gaseous SeCl2; PBE0-D3(BJ); Se-L bond length (L bound through Cl) 2.145 Å; IAO partial charge of the central Se atom 0.38 e; net atomic charge of the central selenium atom by Bader partitioning 0.64 e
gaseous SeCl(NCO); PBE0-D3(BJ); Se-L bond length (L bound through Cl) 2.158 Å; Se-L bond length (L bound through N) 1.815 Å; IAO partial charge of the central Se atom 0.52 e; net atomic charge of the central selenium atom by Bader partitioning 0.81 e
gaseous SeCl⁻, singlet, anion of: selenium monochloride; ωB97X-D3(BJ); distance between Se and Cl 2.240 Å
gaseous SeCl(OMe); PBE0-D3(BJ); Se-L bond length (L bound through Cl) 2.168 Å; Se-L bond length (L bound through O) 1.763 Å; IAO partial charge of the central Se atom 0.53 e; net atomic charge of the central selenium atom by Bader partitioning 0.82 e
gaseous SeClI; PBE0-D3(BJ); Se-L bond length (L bound through Cl) 2.155 Å; Se-L bond length (L bound through I) 2.492 Å; IAO partial charge of the central Se atom 0.19 e; net atomic charge of the central selenium atom by Bader partitioning 0.33 e